Calculated properties

When the (151) surface of TiAl5 in Cmmm is calculated with r²SCAN, the work function Φ is 4.30 eV.
When ScTi2B4C in R-3m is calculated with r²SCAN, the r2SCAN resistivity of a square wire of width 8 nm at 300 K is 25.3 μΩ-cm.
We ran r²SCAN on Sc3As2Te in #164 and found that its r2SCAN resistivity of a square wire of width 8 nm at 300 K is 37.1 μΩ-cm.
When Zr24CrAl3N32 in #221 (wavelength: 555, thickness: 200) is calculated with r²SCAN, the absolute reflectance anisotropy between polarizations at 555 nm is 0 points.
When GaN in #136 is calculated with r²SCAN, the bulk modulus B is 185 GPa. As measured, GaN (P63mc) has a bulk modulus of 200 GPa (recommended rounded value).
When the (20-3) Y2S3 surface in #12 is calculated with r²SCAN, the specific surface energy is 0.53 J m⁻².
When BeFeMnTi in #216 is calculated with r²SCAN, the density is 5.99 g/cm³, the energy above the convex hull of competing phases is 141 meV/atom, the cohesion energy is 4.17 eV atom⁻¹ and the density of states at the Fermi level is 0.07 per eV per atom.
We ran r²SCAN on RhNiLiSb in #129 and found that its formation enthalpy is -0.42 eV atom⁻¹.
When Al2Ta3C in #213 is calculated with r²SCAN, for the best-conducting or the mean polarisation (remark: above a zero of ε1 at 0.14 eV that is too damped to count), the lowest plasmon resonance energy (max-conductivity or avg. polarization) is 19.81 eV.
When the (110) surface of MnNi2Pt in P4/mmm is calculated with r²SCAN, the specific surface energy is 2.25 J m⁻².
We ran r²SCAN on Ti2NbSi in Cmcm and found that its intraband plasma energy at the r2SCAN level is 3.09 eV, its r2SCAN resistivity of a square wire of width 8 nm at 300 K is 47.1 μΩ-cm, its Ziman resistivity ρe-ph at T = 77 K (r²SCAN) is 4.69 μΩ-cm, its electron transport lifetime τtr at 300 K (Drude model, r2SCAN) is 12.5 fs, its phonon-limited temperature coefficient of resistivity α (r2SCAN, 300 K) is 0.386 % per K and its electrical resistivity anisotropy ratio (max/min) is 1.75.
When the (01-18) TiBiSe2 surface in #166 is calculated with r²SCAN+rVV10, the specific surface energy is 0.49 J m⁻².